Calculated properties

Calculations on trigonal Ta2ZrC3 (space group P-3m1) with MACE-MPA-0 (machine-learned potential) yield a volume of 12 Å³/atom.